Relaxed structures from a DFT study of these cases:
- a regular Si-Si bond with added 2 F near the interface of SiO2 on Si0.5Ge0.5(001) strained to Si
- a regular Si-Si bond near the interface of SiO2 on Si0.5Ge0.5(001) strained to Si

They can include metastable forms and reference structures, such as a clean host or a free molecule. Learned potentials proposed many of the starting structures, and made any amorphous part.

A periodic cell (F2Ge44H6O69Si89, charge +2), relaxed in r2SCAN:
210
Lattice="10.8886 0 0 0 10.8886 0 0.5626 0.159 30.5215" pbc="T T T"
O 0.274 0.128 0.006
O 2.859 8.145 0.14
O 8.389 2.648 0.249
Si 4.383 4.129 0.615
Si 1.69 7.065 0.556
Si 3.934 9.307 0.595
Si 1.305 1.198 0.685
Si 7.287 1.526 0.731
Si 7.486 7.308 0.696
Si 9.117 9.072 0.675
Si 9.47 3.762 0.798
Si 2.795 5.378 1.861
Si 8.305 5.464 1.949
Ge 0.11 8.201 1.923
Ge 5.62 8.193 1.897
Ge 5.705 2.76 2.02
Si 2.808 10.847 1.987
Ge 0.132 2.623 2.148
Si 8.282 10.782 2.082
Ge 4.219 1.346 3.324
Ge 4.207 6.74 3.257
Si 1.537 4.059 3.369
Si 7.019 4.115 3.409
Ge 9.705 6.749 3.378
Si 1.48 9.506 3.371
Si 6.877 9.508 3.433
Ge 9.637 1.232 3.489
Si 2.865 8.129 4.711
Si 2.88 2.715 4.763
Si 8.315 2.713 4.809
Ge 0.158 5.355 4.822
Ge 5.553 5.391 4.776
Si 8.29 8.133 4.759
Ge 5.527 10.846 4.835
Ge 0.138 10.757 4.882
Ge 1.54 1.316 6.167
Ge 6.964 1.334 6.192
Si 4.2 4.039 6.17
Si 9.656 4.007 6.203
Ge 1.56 6.764 6.167
Ge 6.958 6.751 6.169
Si 9.605 9.43 6.202
Si 4.149 9.456 6.167
Ge 0.14 2.664 7.621
Ge 5.578 2.718 7.604
Si 8.28 5.331 7.582
Si 2.869 5.362 7.595
Ge 5.551 8.131 7.59
Ge 11.018 8.113 7.596
Si 2.826 10.787 7.592
Si 8.287 10.794 7.596
Ge 4.176 1.3 8.937
Ge 9.634 1.256 9.013
Si 1.542 4.008 8.968
Si 6.974 4.009 9.02
Ge 4.183 6.737 9.02
Ge 9.618 6.707 8.954
Si 1.486 9.463 8.994
Si 6.949 9.452 8.969
Ge 11.007 5.311 10.349
Ge 5.547 10.797 10.342
Si 8.286 2.626 10.434
Si 2.87 2.67 10.381
Ge 5.595 5.349 10.441
Si 2.798 8.123 10.417
Si 8.28 8.085 10.363
Ge 11.012 10.761 10.473
Si 4.15 9.511 11.731
Ge 6.909 1.223 11.808
Ge 1.567 1.293 11.806
Si 4.2 3.981 11.789
Si 9.673 3.969 11.757
Ge 1.447 6.695 11.78
Ge 6.993 6.738 11.841
Si 9.586 9.372 11.794
Si 2.827 5.318 13.141
Ge 5.519 8.202 13.124
Ge 5.543 2.631 13.239
Ge 11.071 2.684 13.209
Si 8.37 5.275 13.185
Ge 10.901 8.002 13.25
Si 8.194 10.638 13.19
Si 2.911 10.825 13.25
Ge 9.578 1.215 14.392
Ge 4.146 6.763 14.449
Si 7.004 3.96 14.538
Si 1.538 9.365 14.452
Si 1.579 4.036 14.627
Si 6.858 9.357 14.704
Ge 4.222 1.302 14.78
Ge 9.559 6.595 14.785
Si 10.865 10.579 15.611
Ge 5.87 5.667 15.73
Si 8.38 2.588 15.896
Si 7.551 7.404 15.921
Si 2.828 8.108 15.941
Si 3.068 2.942 16.146
F 9.816 9.451 16.103
Ge 11.147 5.321 16.152
Ge 5.669 10.829 16.21
O 0.652 0.414 16.868
Si 10.082 3.491 17.212
Si 4.366 4.639 17.275
Si 4.001 9.549 17.346
Si 1.875 6.568 17.436
Si 7.371 1.179 17.46
O 2.247 2.349 17.46
Si 0.728 1.792 17.725
O 3.163 5.62 17.811
H 3.019 10.504 17.927
O 8.491 10.972 17.975
Ge 7.334 7.747 18.246
H 9.581 3.875 18.546
O 5.168 4.077 18.557
O 6.936 2.142 18.702
O 10.275 8.945 18.681
Si 8.75 9.523 18.678
O 1.298 7.168 18.834
Si 5.326 8.7 19.044
O 0.422 1.297 19.212
Si 6.437 3.526 19.398
O 7.618 4.653 19.446
O 9.8 6.424 19.608
Si 10.842 7.691 19.577
Si 8.196 6.144 19.822
O 5.758 10.076 19.841
O 4.735 7.651 20.146
F 8.475 9.739 20.231
Si 11.008 1.321 20.792
O 5.92 3.196 20.875
O 9.415 1.233 21.122
O 11.139 8.256 21.062
O 0.726 2.713 21.293
O 7.937 6.384 21.403
Si 5.66 10.53 21.408
O 0.806 10.872 21.414
O 4.692 0.92 21.513
O 3.344 3.139 21.515
Si 4.788 2.504 21.81
Si 4.617 7.755 21.769
O 1.64 5.07 21.996
O 7.098 10.946 21.991
Si 1.874 3.454 22.137
O 3.099 7.365 22.145
Si 11.053 9.535 22.077
O 5.008 9.27 22.203
Si 8.662 0.33 22.26
O 5.614 6.714 22.488
O 9.521 9.861 22.501
Si 7.112 6.195 22.788
Si 2.397 6.143 22.935
O 5.274 2.739 23.335
O 7.128 4.644 23.266
O 0.968 9.183 23.425
O 8.723 1.179 23.628
O 1.694 2.877 23.63
O 3.567 5.302 23.675
O 7.725 7.1 23.976
O 1.431 6.704 24.093
Si 6.288 3.633 24.221
H 2.19 3.259 24.361
Si 0.754 8.083 24.584
O 10.094 7.776 24.819
Si 8.078 1.289 25.087
O 7.196 2.647 25.124
Si 3.972 5.183 25.221
O 5.442 4.536 25.269
Si 8.65 7.294 25.282
O 7.19 10.848 25.433
O 2.839 4.187 25.833
O 3.981 6.627 25.931
O 1.39 8.609 25.957
O 9.3 1.431 26.138
O 8.749 5.866 26.068
O 5.507 8.815 26.191
O 8.056 8.446 26.261
Si 6.922 9.588 26.421
H 2.838 10.66 26.371
O 0.781 2.679 26.638
Si 4.589 7.714 26.96
Si 2.215 9.501 27.014
Si 2.05 3.563 27.092
Si 10.192 2.256 27.182
O 9.427 3.649 27.533
Si 8.986 5.212 27.523
O 3.366 8.525 27.649
O 3.101 2.617 27.875
O 6.915 10.196 27.931
O 5.257 4.186 27.952
O 1.614 4.798 28.031
O 5.457 6.873 28.059
O 1.204 10.031 28.171
O 5.387 1.486 28.262
O 10.169 6.074 28.261
O 10.419 1.243 28.445
O 7.61 5.322 28.361
Si 4.554 2.841 28.527
Si 6.03 5.463 28.605
Si 6.157 0.255 28.979
Si 0.599 5.537 29.029
Si 11.03 10.786 29.111
O 9.897 9.728 29.634
O 1.441 6.717 29.754
H 7.741 7.24 29.793
O 5.096 10.24 29.817
O 7.256 0.917 29.96
H 2.42 2.155 30.117
O 4.388 3.128 30.124
O 10.974 4.455 30.115
O 5.762 5.382 30.222

A periodic cell (F2Ge44H6O69Si89, charge +2), relaxed in r2SCAN:
210
Lattice="10.8886 0 0 0 10.8886 0 0.5626 0.159 30.5215" pbc="T T T"
O 2.894 8.177 0.148
O 8.386 2.692 0.269
Si 4.404 4.12 0.595
Si 1.733 7.093 0.584
Si 3.962 9.337 0.629
Si 1.325 1.214 0.651
Si 9.16 9.075 0.743
Si 7.307 1.543 0.752
Si 7.509 7.342 0.763
Si 9.44 3.797 0.893
Si 2.834 5.397 1.854
Ge 5.642 8.241 1.942
Ge 5.717 2.782 2.028
Si 8.298 5.504 2.029
Ge 0.16 8.223 1.961
Si 2.824 10.896 1.988
Si 8.317 10.822 2.099
Ge 0.138 2.618 2.151
Ge 4.227 1.395 3.348
Ge 4.223 6.777 3.289
Si 1.552 4.089 3.363
Ge 9.726 6.802 3.424
Si 1.503 9.568 3.408
Ge 9.648 1.274 3.542
Si 6.998 4.159 3.459
Si 6.906 9.571 3.465
Si 2.897 8.198 4.722
Ge 5.555 0.028 4.848
Si 2.909 2.789 4.77
Si 8.336 2.782 4.829
Ge 0.194 5.407 4.825
Ge 5.563 5.456 4.825
Si 8.331 8.218 4.782
Ge 0.174 10.826 4.922
Ge 1.58 1.41 6.205
Ge 6.98 1.419 6.219
Si 4.202 4.112 6.22
Si 9.676 4.098 6.223
Ge 1.583 6.839 6.181
Ge 6.993 6.849 6.194
Si 4.181 9.535 6.191
Si 9.628 9.518 6.254
Ge 0.179 2.781 7.624
Ge 5.612 2.81 7.628
Si 2.882 5.459 7.618
Si 8.325 5.45 7.593
Ge 0.177 8.207 7.61
Ge 5.604 8.246 7.604
Si 2.888 10.891 7.609
Si 8.307 10.904 7.622
Ge 4.234 1.398 9.006
Ge 9.657 1.4 9.02
Si 1.552 4.122 9.016
Si 7.002 4.143 9.022
Ge 9.663 6.829 8.997
Ge 4.22 6.855 9.016
Si 1.537 9.578 9.001
Si 6.972 9.585 9.024
Si 2.903 2.788 10.397
Si 8.337 2.808 10.426
Ge 5.621 5.477 10.425
Ge 11.051 5.451 10.409
Si 8.331 8.239 10.38
Si 2.881 8.266 10.405
Ge 11.058 10.908 10.421
Ge 5.613 10.925 10.457
Ge 1.592 1.398 11.813
Si 4.227 4.125 11.793
Si 9.664 4.144 11.825
Ge 1.549 6.859 11.784
Ge 7.012 6.884 11.816
Si 4.172 9.627 11.827
Si 9.664 9.561 11.781
Ge 7.006 1.455 11.873
Ge 0.269 2.862 13.18
Si 2.912 5.482 13.165
Si 8.33 5.485 13.229
Ge 11.011 8.209 13.178
Ge 5.61 8.319 13.168
Si 8.371 10.872 13.228
Ge 5.547 2.81 13.269
Si 2.879 10.946 13.312
Ge 9.592 1.619 14.479
Ge 4.202 6.945 14.527
Si 1.614 4.196 14.613
Si 6.936 4.197 14.597
Ge 9.643 6.874 14.648
Si 1.49 9.515 14.583
Si 6.916 9.675 14.602
Ge 4.181 1.463 14.773
Si 8.185 8.254 15.947
Si 8.27 2.86 15.969
Ge 11.13 5.538 15.999
Ge 5.585 5.575 15.96
Si 2.853 8.226 15.997
Ge 5.665 0.119 16.14
O 10.873 1.089 16.218
Si 2.901 2.944 16.173
Si 0.308 10.338 16.415
Si 9.912 3.935 17.203
Ge 6.717 7.14 17.327
Si 4.159 9.627 17.327
Si 7.325 1.285 17.432
O 1.961 2.256 17.359
Si 4.091 4.531 17.408
Si 1.794 6.649 17.401
Si 0.357 2.098 17.546
Si 9.243 9.625 17.462
F 1.351 10.261 17.637
O 2.95 5.603 17.93
O 8.37 10.971 17.853
H 3.47 10.608 18.203
H 9.434 4.337 18.527
O 6.929 2.219 18.715
O 4.983 4.013 18.664
O 0.984 7.261 18.666
O 9.684 8.8 18.801
O 10.876 1.296 18.896
Si 5.447 8.46 18.863
Si 6.308 3.53 19.467
Si 10.568 7.645 19.539
O 7.39 4.764 19.581
O 9.649 6.306 19.734
O 6.061 9.763 19.651
O 4.75 7.475 19.949
F 7.421 7.334 20.177
Si 8.199 5.949 20.354
Si 10.883 1.313 20.529
O 0.773 2.658 20.928
O 5.86 3.089 20.933
O 11.078 8.212 20.951
O 9.347 1.321 21.062
O 0.695 10.846 21.108
O 4.705 0.693 21.154
Si 5.744 10.34 21.156
O 3.301 2.87 21.53
Si 4.73 7.564 21.586
Si 4.747 2.214 21.737
O 1.714 4.968 21.815
O 7.098 10.93 21.761
O 8.249 5.705 21.93
Si 10.974 9.541 21.876
Si 1.812 3.341 21.967
O 3.212 7.224 22
O 5.136 9.086 21.989
Si 8.615 0.352 22.15
O 9.408 9.831 22.163
O 5.755 6.51 22.254
Si 2.41 6.064 22.788
Si 7.045 5.889 23.018
O 5.227 2.247 23.279
O 0.817 9.236 23.277
O 1.387 2.814 23.43
O 8.655 1.06 23.588
O 6.757 4.414 23.568
O 3.509 5.225 23.634
O 1.356 6.726 23.806
H 1.657 3.269 24.234
O 7.508 6.9 24.183
Si 5.995 3.215 24.329
Si 0.641 8.057 24.385
O 9.973 7.714 24.61
Si 8.072 1.116 25.09
O 7.019 2.336 25.205
Si 3.79 5.014 25.202
O 4.939 3.899 25.333
Si 8.639 7.164 25.317
O 7.326 10.6 25.423
O 2.433 4.363 25.805
O 1.29 8.526 25.775
O 4.181 6.432 25.856
O 8.907 5.736 26.047
O 9.318 1.409 26.075
O 5.542 8.715 26.233
H 2.804 10.503 26.261
O 8.1 8.266 26.384
Si 6.978 9.437 26.496
O 0.77 2.599 26.73
Si 4.602 7.58 26.922
Si 2.14 9.353 26.881
Si 2.013 3.543 27.135
Si 10.162 2.176 27.211
Si 9.073 5.157 27.547
O 3.269 8.322 27.473
O 9.403 3.565 27.597
O 3.251 2.662 27.675
O 5.457 4.151 27.936
O 1.137 9.9 28.04
O 6.956 10.149 27.956
O 5.437 6.825 28.097
O 5.439 1.454 28.247
O 10.293 6.012 28.212
O 1.682 4.641 28.26
O 10.355 1.112 28.424
O 7.705 5.422 28.36
Si 4.648 2.845 28.461
Si 6.121 5.458 28.633
Si 6.202 0.237 28.996
Si 0.654 5.528 29.116
Si 11.06 10.687 29.07
O 9.954 9.663 29.682
O 1.49 6.749 29.768
O 5.128 10.241 29.83
H 7.777 7.28 29.855
O 7.293 0.919 29.971
O 4.407 3.162 30.046
H 2.426 2.249 30.13
O 10.93 4.568 30.244
O 5.847 5.359 30.239
O 0.99 0.247 30.395

A periodic cell (F2Ge44H6O69Si89, charge +2), relaxed in r2SCAN:
210
Lattice="10.8886 0 0 0 10.8886 0 0.5626 0.159 30.5215" pbc="T T T"
O 2.858 8.158 0.134
O 8.384 2.664 0.258
Si 1.685 7.078 0.546
Si 4.404 4.135 0.61
Si 3.935 9.32 0.592
Si 1.307 1.237 0.672
Si 7.292 1.533 0.743
Si 7.499 7.335 0.727
Si 9.135 9.095 0.71
Si 9.457 3.784 0.811
Si 2.81 5.396 1.854
Ge 0.137 8.228 1.942
Ge 5.629 8.227 1.916
Ge 5.726 2.789 2.039
Si 8.319 5.495 1.981
Si 2.816 10.882 1.975
Si 8.303 10.815 2.109
Ge 0.133 2.648 2.154
Ge 4.229 1.38 3.333
Ge 4.22 6.767 3.27
Si 1.55 4.087 3.374
Si 7.034 4.151 3.439
Ge 9.726 6.788 3.405
Si 1.506 9.547 3.384
Ge 9.651 1.273 3.52
Si 6.894 9.545 3.455
Si 2.897 8.177 4.728
Si 2.905 2.762 4.78
Si 8.344 2.766 4.842
Ge 0.192 5.4 4.841
Ge 5.58 5.442 4.806
Si 8.325 8.189 4.788
Ge 0.177 10.81 4.901
Ge 5.553 10.897 4.854
Ge 1.572 1.372 6.202
Ge 6.99 1.389 6.219
Si 4.226 4.088 6.198
Si 9.689 4.068 6.234
Ge 1.593 6.817 6.189
Ge 6.993 6.814 6.2
Si 4.182 9.51 6.193
Si 9.649 9.494 6.234
Ge 5.618 2.782 7.639
Si 2.909 5.428 7.626
Si 8.329 5.409 7.619
Ge 0.184 8.18 7.628
Ge 5.599 8.207 7.625
Si 2.874 10.851 7.627
Si 8.339 10.876 7.627
Ge 0.184 2.738 7.657
Ge 4.224 1.365 8.984
Si 1.583 4.086 9.013
Si 7.012 4.093 9.048
Ge 4.234 6.804 9.05
Ge 9.674 6.788 9
Si 1.548 9.524 9.037
Si 7.008 9.538 8.999
Ge 9.669 1.355 9.062
Si 2.93 2.758 10.422
Ge 11.073 5.41 10.412
Si 8.328 8.172 10.402
Ge 5.637 10.895 10.392
Si 8.335 2.76 10.49
Ge 5.644 5.426 10.487
Si 2.888 8.2 10.468
Ge 11.06 10.838 10.486
Ge 1.617 1.367 11.813
Si 9.695 4.13 11.839
Ge 1.548 6.774 11.848
Si 9.63 9.475 11.822
Si 4.296 9.556 11.779
Ge 6.95 1.38 11.871
Si 4.252 4.072 11.855
Ge 7.045 6.822 11.884
Ge 11.119 2.788 13.188
Si 8.255 10.785 13.209
Si 3.039 10.915 13.204
Si 2.932 5.409 13.257
Si 8.408 5.459 13.325
Ge 10.972 8.11 13.256
Ge 5.637 8.251 13.253
Ge 5.602 2.788 13.363
Ge 9.625 1.368 14.404
Si 1.68 9.454 14.359
Si 1.606 4.074 14.647
Ge 4.264 6.847 14.628
Si 7.06 4.143 14.71
Ge 4.239 1.375 14.814
Si 6.969 9.524 14.757
Ge 9.63 6.824 14.889
Si 11.108 10.803 15.468
Si 8.403 2.668 15.966
Si 2.782 8.162 15.973
Ge 11.141 5.35 16.123
Ge 5.762 5.607 16.074
F 10.227 9.596 16.075
Si 2.994 2.91 16.206
Ge 5.654 10.875 16.234
Si 8.121 8.164 16.317
O 0.85 0.621 16.748
Si 10.095 3.57 17.277
Si 4.225 4.496 17.339
Si 3.935 9.612 17.341
Si 7.38 1.179 17.45
Si 1.838 6.53 17.433
O 2.245 2.465 17.626
Si 0.733 1.872 17.771
Ge 6.719 7.022 17.829
O 8.588 0.152 17.907
O 3.099 5.578 17.857
H 3.017 10.599 17.967
Si 8.878 9.444 18.107
O 5.043 3.921 18.616
H 9.64 3.985 18.615
O 10.338 8.969 18.644
O 6.859 2.006 18.743
O 1.176 7.037 18.824
Si 5.16 8.515 18.942
O 0.374 1.224 19.18
Si 6.332 3.377 19.43
O 9.543 6.479 19.409
F 8.021 9.065 19.423
O 7.556 4.449 19.489
Si 10.717 7.622 19.5
Si 7.985 6.023 19.683
O 5.627 9.876 19.742
O 4.585 7.496 20.083
Si 10.915 1.176 20.748
O 5.811 3.052 20.901
O 9.308 1.057 20.996
O 11.053 8.063 21.012
O 7.75 6.352 21.26
Si 5.546 10.361 21.293
O 0.702 10.708 21.334
O 0.601 2.54 21.359
O 4.605 0.765 21.454
O 3.222 2.959 21.548
Si 4.481 7.619 21.706
Si 4.68 2.339 21.811
O 7.02 10.75 21.794
O 1.529 4.911 22.019
Si 10.94 9.367 21.977
Si 8.557 0.151 22.126
O 2.967 7.227 22.095
O 4.883 9.134 22.127
Si 1.762 3.295 22.178
O 9.36 9.637 22.236
O 5.484 6.6 22.446
Si 6.999 6.103 22.685
Si 2.291 6.015 22.922
O 7.025 4.54 23.131
O 5.192 2.578 23.328
O 0.814 9.084 23.363
O 8.662 0.938 23.526
O 1.6 2.757 23.688
O 3.482 5.202 23.657
O 7.639 6.975 23.89
Si 6.237 3.524 24.129
O 1.338 6.612 24.075
H 2.113 3.162 24.395
Si 0.645 7.994 24.539
O 9.984 7.692 24.761
Si 8.086 1.201 24.999
O 7.224 2.57 24.98
O 5.415 4.427 25.198
Si 3.96 5.113 25.185
Si 8.542 7.196 25.212
O 7.182 10.804 25.444
O 2.829 4.156 25.857
O 4.029 6.575 25.856
O 1.28 8.548 25.903
O 9.348 1.418 25.994
O 8.672 5.784 26.018
O 7.947 8.348 26.194
O 5.431 8.838 26.22
H 2.79 10.553 26.303
Si 6.883 9.546 26.422
O 0.784 2.667 26.674
Si 4.548 7.669 26.928
Si 2.138 9.414 26.958
Si 10.17 2.219 27.12
Si 2.064 3.534 27.128
O 9.371 3.591 27.482
Si 8.969 5.165 27.479
O 3.266 8.409 27.591
O 3.13 2.583 27.889
O 5.282 4.166 27.934
O 6.94 10.155 27.936
O 5.434 6.849 28.029
O 1.658 4.764 28.089
O 1.153 9.981 28.12
O 5.432 1.469 28.249
O 10.195 6.019 28.16
O 10.346 1.181 28.369
O 7.622 5.33 28.363
Si 4.591 2.818 28.523
Si 6.036 5.455 28.59
Si 6.185 0.232 28.978
Si 0.595 5.533 29.015
Si 11.017 10.773 29.073
O 9.906 9.732 29.665
O 1.405 6.731 29.756
H 7.769 7.252 29.821
O 5.102 10.229 29.803
O 7.267 0.894 29.982
O 4.448 3.109 30.123
O 10.927 4.483 30.108
H 2.435 2.259 30.162
O 5.764 5.391 30.205
O 0.878 0.341 30.44

A periodic cell (F2Ge44H6O69Si89, charge +1, net moment 1 μB), relaxed in r2SCAN:
210
Lattice="10.8886 0 0 0 10.8886 0 0.5626 0.159 30.5215" pbc="T T T"
O 0.288 0.141 -0.002
O 2.863 8.143 0.138
O 8.389 2.649 0.248
Si 4.385 4.13 0.632
Si 1.692 7.068 0.571
Si 3.934 9.307 0.607
Si 1.308 1.208 0.704
Si 7.286 1.531 0.745
Si 7.49 7.316 0.71
Si 9.121 9.075 0.691
Si 9.466 3.763 0.81
Si 2.792 5.377 1.863
Ge 0.116 8.204 1.93
Ge 5.62 8.197 1.905
Ge 5.71 2.765 2.03
Si 8.306 5.467 1.954
Si 2.808 10.848 1.992
Si 8.278 10.785 2.085
Ge 0.123 2.626 2.159
Ge 4.219 1.349 3.333
Ge 4.206 6.739 3.267
Si 1.535 4.061 3.38
Si 7.022 4.121 3.425
Ge 9.705 6.751 3.387
Si 1.48 9.51 3.386
Si 6.876 9.512 3.443
Ge 9.63 1.23 3.503
Si 2.864 8.13 4.709
Si 2.881 2.718 4.762
Si 8.315 2.715 4.811
Ge 0.156 5.357 4.826
Ge 5.55 5.391 4.78
Si 8.289 8.136 4.758
Ge 5.525 10.847 4.839
Ge 0.136 10.761 4.886
Ge 1.539 1.322 6.173
Ge 6.962 1.339 6.198
Si 4.197 4.04 6.178
Si 9.653 4.008 6.211
Ge 1.559 6.77 6.173
Ge 6.956 6.756 6.174
Si 9.603 9.431 6.208
Si 4.146 9.456 6.173
Ge 0.14 2.668 7.619
Ge 5.576 2.72 7.603
Si 8.275 5.333 7.577
Si 2.865 5.364 7.591
Ge 5.552 8.135 7.588
Ge 11.015 8.116 7.593
Si 2.821 10.788 7.586
Si 8.284 10.795 7.591
Ge 4.173 1.298 8.937
Ge 9.631 1.258 9.012
Si 1.539 4.013 8.972
Si 6.972 4.012 9.023
Ge 4.181 6.739 9.02
Ge 9.616 6.707 8.954
Si 1.483 9.466 8.996
Si 6.948 9.456 8.973
Ge 11.002 5.312 10.344
Ge 5.544 10.799 10.334
Si 8.284 2.627 10.424
Si 2.868 2.671 10.371
Ge 5.591 5.35 10.433
Si 2.795 8.126 10.405
Si 8.28 8.088 10.354
Ge 11.008 10.764 10.463
Si 4.146 9.513 11.728
Ge 6.906 1.224 11.804
Ge 1.563 1.297 11.803
Si 4.196 3.982 11.784
Si 9.669 3.969 11.755
Ge 1.443 6.699 11.776
Ge 6.99 6.741 11.835
Si 9.584 9.376 11.791
Si 2.823 5.319 13.126
Ge 5.516 8.204 13.11
Ge 5.541 2.634 13.226
Ge 11.067 2.686 13.197
Si 8.363 5.277 13.171
Ge 10.9 8.008 13.239
Si 8.19 10.641 13.179
Si 2.906 10.827 13.236
Ge 9.579 1.212 14.388
Ge 4.144 6.762 14.437
Si 1.532 9.373 14.45
Si 6.998 3.962 14.53
Si 1.577 4.038 14.617
Si 6.853 9.357 14.693
Ge 4.218 1.304 14.769
Ge 9.554 6.596 14.771
Si 10.862 10.581 15.61
Ge 5.866 5.668 15.72
Si 8.374 2.589 15.881
Si 7.546 7.403 15.904
Si 2.825 8.106 15.926
Si 3.064 2.942 16.13
Ge 11.142 5.324 16.135
F 9.812 9.452 16.109
Ge 5.666 10.83 16.196
O 0.638 0.409 16.882
Si 10.077 3.494 17.197
Si 4.358 4.641 17.259
Si 3.998 9.546 17.333
Si 7.364 1.182 17.445
O 2.243 2.349 17.449
Si 1.869 6.567 17.418
Si 0.723 1.799 17.715
O 3.156 5.619 17.805
H 3.018 10.498 17.925
O 8.483 10.979 17.979
Ge 7.33 7.75 18.23
H 9.577 3.878 18.532
O 5.156 4.082 18.551
O 6.929 2.145 18.693
O 10.269 8.95 18.685
Si 8.742 9.526 18.67
O 1.292 7.168 18.822
Si 5.322 8.699 19.03
O 0.429 1.323 19.214
Si 6.427 3.529 19.384
O 7.607 4.658 19.444
O 9.794 6.425 19.604
Si 10.839 7.689 19.566
Si 8.187 6.15 19.81
O 5.751 10.074 19.838
O 4.737 7.651 20.142
F 8.465 9.738 20.226
Si 11.004 1.321 20.787
O 5.912 3.197 20.865
O 9.411 1.228 21.117
O 11.14 8.248 21.055
O 0.717 2.705 21.321
O 7.934 6.388 21.397
Si 5.655 10.527 21.401
O 0.8 10.866 21.402
O 4.689 0.919 21.513
O 3.339 3.135 21.517
Si 4.787 2.504 21.803
Si 4.617 7.754 21.762
O 1.637 5.064 22.006
O 7.093 10.942 21.989
Si 1.873 3.447 22.149
O 3.1 7.359 22.141
Si 11.05 9.529 22.065
O 5.002 9.27 22.201
Si 8.659 0.323 22.253
O 5.615 6.717 22.489
O 9.517 9.853 22.493
Si 7.114 6.199 22.783
Si 2.398 6.142 22.938
O 5.275 2.741 23.328
O 7.128 4.647 23.262
O 0.965 9.183 23.416
O 8.724 1.168 23.624
O 1.707 2.876 23.645
O 3.567 5.302 23.68
O 7.729 7.1 23.974
O 1.431 6.708 24.093
Si 6.29 3.633 24.215
H 2.199 3.267 24.375
Si 0.754 8.088 24.581
O 10.095 7.78 24.819
Si 8.084 1.288 25.084
O 7.201 2.646 25.113
Si 3.976 5.185 25.227
O 5.444 4.532 25.266
Si 8.65 7.296 25.284
O 7.194 10.851 25.439
O 2.841 4.193 25.843
O 3.991 6.632 25.928
O 1.394 8.62 25.948
O 9.31 1.439 26.127
O 8.751 5.87 26.069
O 5.508 8.82 26.2
O 8.056 8.45 26.26
Si 6.924 9.593 26.431
H 2.844 10.662 26.377
O 0.785 2.686 26.646
Si 4.591 7.716 26.967
Si 2.213 9.504 27.018
Si 2.054 3.569 27.105
Si 10.194 2.259 27.185
O 9.422 3.65 27.526
Si 8.988 5.215 27.527
O 3.361 8.522 27.647
O 3.107 2.622 27.88
O 6.919 10.202 27.938
O 5.261 4.187 27.953
O 1.616 4.805 28.04
O 5.457 6.872 28.061
O 1.195 10.034 28.164
O 5.386 1.483 28.261
O 10.175 6.074 28.259
O 10.414 1.24 28.439
O 7.61 5.326 28.36
Si 4.56 2.841 28.537
Si 6.03 5.463 28.616
Si 6.157 0.257 28.992
Si 0.599 5.54 29.044
Si 11.03 10.789 29.119
O 9.902 9.733 29.644
O 1.438 6.721 29.763
H 7.744 7.249 29.805
O 5.096 10.238 29.821
O 7.253 0.927 29.965
H 2.423 2.178 30.144
O 4.402 3.126 30.13
O 10.967 4.452 30.116
O 5.761 5.382 30.227
